Simulation summary

| compound | system | theory | remark | result |
|---|---|---|---|---|
| adlayer of MeCp on Al-terminated D023-ZrAl3(110) | slab area 2.45 × 10⁻¹⁴ cm² per cell | r2SCAN+rVV10//rev-vdW-DF2 | not checked against measurements | mean formation energy per adsorbate (0.4 per nm², against CH4(g) and H2(g)) 6.09 eV; mean formation energy per adsorbate (0.8 per nm², against CH4(g) and H2(g)) 6.14 eV; mean formation energy per adsorbate (1.2 per nm², against CH4(g) and H2(g)) 6.12 eV; mean formation energy per adsorbate (1.6 per nm², against CH4(g) and H2(g)) 6.13 eV; mean formation energy per adsorbate (2.0 per nm², against CH4(g) and H2(g)) 6.14 eV; mean formation energy per adsorbate (2.4 per nm², against CH4(g) and H2(g)) 6.21 eV |
| F/Rh(100) adlayer system with atomic F | slab area 1.16 × 10⁻¹⁴ cm² per cell | rev-vdW-DF2 | lies above a mixture of thinner and denser layers in rev-vdW-DF2 | mean formation energy per adsorbate (16.3 per nm², against F2(g)) -2.20 eV |